Q: What does LAK + Boltzmann transport with a constant mean free path give for AgLi2Sn [F-43m, no. 216] (r²SCAN geometry) (remark: not checked against measurements)?
A: The transverse orbital magnetoresistance Δρ/ρ (averaged over three axes, with field times mean free path at 100 T nm) is 0.62 %, the transverse orbital magnetoresistance Δρ/ρ (averaged over three axes, with field times mean free path at 1000 T nm) is 22 %, the longitudinal orbital magnetoresistance Δρ/ρ (averaged over three axes, with field times mean free path at 100 T nm) is 0.53 % and the longitudinal orbital magnetoresistance Δρ/ρ (averaged over three axes, with field times mean free path at 1000 T nm) is 17 %.